First-principles data

formula	case	functional	remark	result
intermediate in the aqueous cleavage of the Si-H bond of Si(GeH3)(OH)2-H (a cluster model of SiGe) by HF	3 further explicit waters, etchant at 1 mol/L, associative path; at this point: adduct	ωB97M-V/SMD//B3LYP-D4	-	Wiberg bond order between the central Si and the leaving H 0.85; intrinsic atomic orbital (IAO) charge on the Si center 1.33 e; leaving-hydrogen IAO charge -0.23 e; Wiberg bond index (WBI) for the new Si-F bond 0.43
second transition state in the aqueous cleavage of the Si-H bond of SiH(GeH3)2-H (a cluster model of SiGe) by HF2⁻	3 further explicit waters, etchant at 1 mol/L, associative path; at this point: Si-H breaks and H transfer	ωB97M-V/SMD//B3LYP-D4	-	Wiberg bond order between the central Si and the leaving H 0.36; intrinsic atomic orbital (IAO) charge on the Si center 0.65 e; leaving-hydrogen IAO charge -0.28 e
intermediate in the aqueous cleavage of the Si-H bond of SiH(SiH3)2-H (a cluster model of silicon) by HF with acetic acid	3 further explicit waters, etchant at 1 mol/L, its parts already together, associative path; at this point: adduct	ωB97M-V/SMD//B3LYP-D4	-	Wiberg bond order between the central Si and the leaving H 0.71; intrinsic atomic orbital (IAO) charge on the Si center 0.43 e; leaving-hydrogen IAO charge -0.29 e; Wiberg bond index (WBI) for the new Si-F bond 0.27
intermediate in the aqueous cleavage of the Si-H bond of SiH(SiH3)2-H (a cluster model of silicon) by HF2⁻	3 further explicit waters, etchant at 1 mol/L, associative path; at this point: adduct	ωB97M-V/SMD//B3LYP-D4	-	Wiberg bond order between the central Si and the leaving H 0.91; intrinsic atomic orbital (IAO) charge on the Si center 0.48 e; leaving-hydrogen IAO charge -0.17 e; Wiberg bond index (WBI) for the new Si-F bond 0.26
first transition state in the aqueous oxidation of the Si-H bond of Si(OH)F2-H by H2O2	3 further explicit waters, etchant at 1 mol/L, multistep oxidation; at this point: Si-O forms and H transfer	ωB97M-V/SMD//B3LYP-D4	-	Wiberg bond order between the central Si and the leaving H 0.85; intrinsic atomic orbital (IAO) charge on the Si center 1.77 e; leaving-hydrogen IAO charge -0.20 e; Wiberg bond index (WBI) for the incipient Si–O bond 0.20
fourth intermediate in the aqueous oxidation of the Si-H bond of Si(NH2)3-H (a cluster model of hydrogen-rich nitride or polysilazane) by H2O2	3 further explicit waters, etchant at 1 mol/L, multistep oxidation; at this point: adduct	ωB97M-V/SMD//B3LYP-D4	-	Wiberg bond order between the central Si and the leaving H 0.76; intrinsic atomic orbital (IAO) charge on the Si center 1.50 e; leaving-hydrogen IAO charge -0.28 e
the second transition state in the aqueous cleavage of the Si-H bond of Si(BH3⁻)(SiH3)(OH)-H (a cluster model of silicon with boron) by F⁻	3 further explicit waters, etchant at 1 mol/L, associative path; at this point: Si-H breaks and 2 H transfers	ωB97M-V/SMD//B3LYP-D4	continuum solvation is poor at so high a charge	Wiberg bond order between the central Si and the leaving H 0.16; intrinsic atomic orbital (IAO) charge on the Si center 1.17 e; leaving-hydrogen IAO charge -0.48 e
second transition state in the aqueous cleavage of the Si-H bond of Si(OSiH3)3-H (a cluster model of silicon's native oxide) by NH2O⁻	3 further explicit waters, etchant at 1 mol/L, associative path; at this point: Si-O forms and H transfer	ωB97M-V/SMD//B3LYP-D4	-	Wiberg bond order between the central Si and the leaving H 0.76; intrinsic atomic orbital (IAO) charge on the Si center 1.55 e; leaving-hydrogen IAO charge -0.30 e; Wiberg bond index (WBI) for the incipient Si–O bond 0.40
first transition state in the aqueous oxidation of the Si-H bond of Si(OH)-H on an edge of a ten-atom cage cut from silicon and capped with H, as on a (100) face (a cluster model of silicon) by peracetic acid	3 further explicit waters, etchant at 1 mol/L, multistep oxidation; at this point: Si-O forms and 3 H transfers	ωB97M-V/SMD//B3LYP-D4	-	Wiberg bond order between the central Si and the leaving H 0.78; intrinsic atomic orbital (IAO) charge on the Si center 0.82 e; leaving-hydrogen IAO charge -0.27 e; Wiberg bond index (WBI) for the incipient Si–O bond 0.35
second transition state in the aqueous cleavage of the Si-H bond of Si(SiH3)2(OH)-H (a cluster model of silicon) by HF2⁻	3 further explicit waters, etchant at 1 mol/L, associative path; at this point: Si-H breaks and H transfer	ωB97M-V/SMD//B3LYP-D4	-	Wiberg bond order between the central Si and the leaving H 0.42; intrinsic atomic orbital (IAO) charge on the Si center 0.98 e; leaving-hydrogen IAO charge -0.32 e
intermediate in the aqueous oxidation of the Si-H bond of Si(GeH3)3-H (a cluster model of SiGe) by H2O2	3 further explicit waters, etchant at 1 mol/L, multistep oxidation; at this point: adduct	ωB97M-V/SMD//B3LYP-D4	-	Wiberg bond order between the central Si and the leaving H 0.90; intrinsic atomic orbital (IAO) charge on the Si center 0.41 e; leaving-hydrogen IAO charge -0.15 e; Wiberg bond index (WBI) for the new Si-O bond 0.33
the first transition state in the aqueous oxidation of the Si-H bond of Si(SiH3)3-H (a cluster model of silicon) by H2O2 with NH3	3 further explicit waters, etchant at 1 mol/L, its parts already together, multistep oxidation; at this point: Si-O forms	ωB97M-V/SMD//B3LYP-D4	-	Wiberg bond order between the central Si and the leaving H 0.81; intrinsic atomic orbital (IAO) charge on the Si center 0.13 e; leaving-hydrogen IAO charge -0.23 e; Wiberg bond index (WBI) for the incipient Si–O bond 0.19
first transition state in the aqueous cleavage of the Si-H bond of SiH(GeH3)F-H (a cluster model of SiGe) by water	3 further explicit waters, in pure water, associative path; at this point: Si-O forms and 2 H transfers	ωB97M-V/SMD//B3LYP-D4	-	Wiberg bond order between the central Si and the leaving H 0.89; intrinsic atomic orbital (IAO) charge on the Si center 0.97 e; leaving-hydrogen IAO charge -0.20 e; Wiberg bond index (WBI) for the incipient Si–O bond 0.45
second transition state in the aqueous oxidation of the Si-H bond of Si(OH)-H on an edge of a ten-atom cage cut from silicon and capped with H, as on a (100) face (a cluster model of silicon) by HO2⁻	3 further explicit waters, etchant at 1 mol/L, multistep oxidation; at this point: H-O forms, Si-H breaks, O-O breaks and H transfer	ωB97M-V/SMD//B3LYP-D4	probably too high, as this functional overestimates saddles with a long O-O bond	Wiberg bond order between the central Si and the leaving H 0.53; intrinsic atomic orbital (IAO) charge on the Si center 0.93 e; leaving-hydrogen IAO charge -0.16 e
second transition state in the aqueous cleavage of the Si-H bond of Si(GeH3)(SiH3)2-H (a cluster model of SiGe) by water	3 further explicit waters, in pure water, associative path; at this point: Si-H breaks and 2 H transfers	ωB97M-V/SMD//B3LYP-D4	-	Wiberg bond order between the central Si and the leaving H 0.40; intrinsic atomic orbital (IAO) charge on the Si center 0.51 e; leaving-hydrogen IAO charge -0.31 e
first transition state in the aqueous cleavage of the Si-H bond of Si(GeH3)(SiH3)(OH)-H (a cluster model of SiGe) by HF	3 further explicit waters, etchant at 1 mol/L, associative path; at this point: Si-F forms and 2 H transfers	ωB97M-V/SMD//B3LYP-D4	-	Wiberg bond order between the central Si and the leaving H 0.91; intrinsic atomic orbital (IAO) charge on the Si center 0.75 e; leaving-hydrogen IAO charge -0.16 e; Wiberg bond index (WBI) for the incipient Si–F bond 0.25
second transition state in the aqueous oxidation of the Si-H bond of Si(OSiH3)3-H (a cluster model of silicon's native oxide) by peracetic acid with HF	3 further explicit waters, etchant at 1 mol/L, its parts already together, multistep oxidation; at this point: H-O forms, Si-H breaks, O-O breaks and 2 H transfers	ωB97M-V/SMD//B3LYP-D4	-	Wiberg bond order between the central Si and the leaving H 0.56; intrinsic atomic orbital (IAO) charge on the Si center 1.68 e; leaving-hydrogen IAO charge -0.18 e
Si(OSiH3)2(SiH3)-H in water	starting structure, before any attack on the bond at the dash	ωB97M-V/SMD//B3LYP-D4	-	Wiberg bond order between the central Si and the leaving H 0.88; intrinsic atomic orbital (IAO) charge on the Si center 1.24 e; leaving-hydrogen IAO charge -0.18 e; E(HOMO) -9.711 eV; E(LUMO) (may correspond to a diffuse state) 0.897 eV
second transition state in the aqueous oxidation of the Si-H bond of Si(OSiH3)3-H (a cluster model of silicon's native oxide) by H2O2	3 further explicit waters, etchant at 1 mol/L, multistep oxidation; at this point: H-O forms, Si-H breaks, O-O breaks and H transfer	ωB97M-V/SMD//B3LYP-D4	-	Wiberg bond order between the central Si and the leaving H 0.53; intrinsic atomic orbital (IAO) charge on the Si center 1.70 e; leaving-hydrogen IAO charge -0.18 e
second transition state in the aqueous oxidation of the Si-H bond of Si(NH2)3-H (a cluster model of hydrogen-rich nitride or polysilazane) by HO2⁻	3 further explicit waters, etchant at 1 mol/L, multistep oxidation; at this point: H-O forms, Si-H breaks, O-O breaks and H transfer	ωB97M-V/SMD//B3LYP-D4	probably too high, as this functional overestimates saddles with a long O-O bond	Wiberg bond order between the central Si and the leaving H 0.49; intrinsic atomic orbital (IAO) charge on the Si center 1.57 e; leaving-hydrogen IAO charge -0.21 e
the first transition state in the aqueous cleavage of the Si-H bond of SiH(SiH3)2-H (a cluster model of silicon) by HF	3 further explicit waters, etchant at 1 mol/L, associative path; at this point: Si-F forms and 2 H transfers	ωB97M-V/SMD//B3LYP-D4	-	Wiberg bond order between the central Si and the leaving H 0.91; intrinsic atomic orbital (IAO) charge on the Si center 0.45 e; leaving-hydrogen IAO charge -0.16 e; Wiberg bond index (WBI) for the incipient Si–F bond 0.24
first transition state in the aqueous oxidation of the Si-H bond of Si(SiH3)F2-H (a cluster model of silicon) by H2O2	3 further explicit waters, etchant at 1 mol/L, multistep oxidation; at this point: Si-O forms and H transfer	ωB97M-V/SMD//B3LYP-D4	-	Wiberg bond order between the central Si and the leaving H 0.87; intrinsic atomic orbital (IAO) charge on the Si center 1.31 e; leaving-hydrogen IAO charge -0.21 e; Wiberg bond index (WBI) for the incipient Si–O bond 0.39
intermediate in the aqueous oxidation of the Si-H bond of Si(SiH3)(SnH3)(OH)-H (a cluster model of SiGeSn) by peracetic acid	3 further explicit waters, etchant at 1 mol/L, multistep oxidation; at this point: adduct	ωB97M-V/SMD//B3LYP-D4	-	Wiberg bond order between the central Si and the leaving H 0.86; intrinsic atomic orbital (IAO) charge on the Si center 0.93 e; leaving-hydrogen IAO charge -0.18 e
first transition state in the aqueous cleavage of the Si-H bond of SiHF2-H by HF	3 further explicit waters, etchant at 1 mol/L, associative path; at this point: Si-F forms and 2 H transfers	ωB97M-V/SMD//B3LYP-D4	-	Wiberg bond order between the central Si and the leaving H 0.89; intrinsic atomic orbital (IAO) charge on the Si center 1.50 e; leaving-hydrogen IAO charge -0.19 e; Wiberg bond index (WBI) for the incipient Si–F bond 0.12
intermediate in the aqueous oxidation of the Si-H bond of Si(SiH3)2F-H (a cluster model of silicon) by HO2⁻	3 further explicit waters, etchant at 1 mol/L, multistep oxidation; at this point: adduct	ωB97M-V/SMD//B3LYP-D4	-	Wiberg bond order between the central Si and the leaving H 0.88; intrinsic atomic orbital (IAO) charge on the Si center 0.79 e; leaving-hydrogen IAO charge -0.18 e; Wiberg bond index (WBI) for the new Si-O bond 0.47
second transition state in the aqueous oxidation of the Si-H bond of Si(OH)F2-H by HO2⁻	3 further explicit waters, etchant at 1 mol/L, multistep oxidation; at this point: H-O forms, Si-H breaks, O-O breaks and H transfer	ωB97M-V/SMD//B3LYP-D4	probably too high, as this functional overestimates saddles with a long O-O bond	Wiberg bond order between the central Si and the leaving H 0.47; intrinsic atomic orbital (IAO) charge on the Si center 1.83 e; leaving-hydrogen IAO charge -0.16 e
first transition state in the aqueous oxidation of the Si-H bond of Si(GeH3)(SiH3)2-H (a cluster model of SiGe) by HO2⁻	3 further explicit waters, etchant at 1 mol/L, multistep oxidation; at this point: Si-O forms	ωB97M-V/SMD//B3LYP-D4	-	Wiberg bond order between the central Si and the leaving H 0.93; intrinsic atomic orbital (IAO) charge on the Si center 0.21 e; leaving-hydrogen IAO charge -0.12 e; Wiberg bond index (WBI) for the incipient Si–O bond 0.16
first intermediate in the aqueous cleavage of the Si-H bond of Si(OSiH3)3-H (a cluster model of silicon's native oxide) by OH⁻ with N(CH3)4⁺	3 further explicit waters, etchant at 1 mol/L, its parts already together, associative path; at this point: adduct	ωB97M-V/SMD//B3LYP-D4	-	Wiberg bond order between the central Si and the leaving H 0.78; intrinsic atomic orbital (IAO) charge on the Si center 1.60 e; leaving-hydrogen IAO charge -0.25 e
first transition state in the aqueous cleavage of the Si-H bond of Si(GeH3)2(SiH3)-H (a cluster model of SiGe) by HF2⁻	3 further explicit waters, etchant at 1 mol/L, associative path; at this point: Si-F forms and 2 H transfers	ωB97M-V/SMD//B3LYP-D4	-	Wiberg bond order between the central Si and the leaving H 0.92; intrinsic atomic orbital (IAO) charge on the Si center 0.33 e; leaving-hydrogen IAO charge -0.13 e; Wiberg bond index (WBI) for the incipient Si–F bond 0.20
the second transition state in the aqueous oxidation of the Si-H bond of Si(OH)2F-H by HO2⁻	3 further explicit waters, etchant at 1 mol/L, multistep oxidation; at this point: H-O forms, Si-H breaks and O-O breaks	ωB97M-V/SMD//B3LYP-D4	probably too high, as this functional overestimates saddles with a long O-O bond	Wiberg bond order between the central Si and the leaving H 0.51; intrinsic atomic orbital (IAO) charge on the Si center 1.77 e; leaving-hydrogen IAO charge -0.14 e
second transition state in the aqueous cleavage of the Si-H bond of Si(GeH3)2(SiH3)-H (a cluster model of SiGe) by water	3 further explicit waters, in pure water, associative path; at this point: Si-H breaks and 2 H transfers	ωB97M-V/SMD//B3LYP-D4	-	Wiberg bond order between the central Si and the leaving H 0.41; intrinsic atomic orbital (IAO) charge on the Si center 0.56 e; leaving-hydrogen IAO charge -0.30 e
Si(OH)F2-H in water	starting structure, before any attack on the bond at the dash	ωB97M-V/SMD//B3LYP-D4	-	Wiberg bond order between the central Si and the leaving H 0.87; intrinsic atomic orbital (IAO) charge on the Si center 1.83 e; leaving-hydrogen IAO charge -0.19 e; E(HOMO) -12.720 eV; E(LUMO) (may correspond to a diffuse state) 0.904 eV